Calculated properties

- AsTe in P21/c: r2SCAN+rVV10 crystallographic density Dx 5.40 g/cm3, formation energy ΔEcp relative to the most competing phases 54 meV per atom, atomization energy per atom 2.73 eV/atom
- Mg2Hf3Ta2N8H2 in R-3m: r2SCAN meta-GGA heat of formation -1.3 eV/atom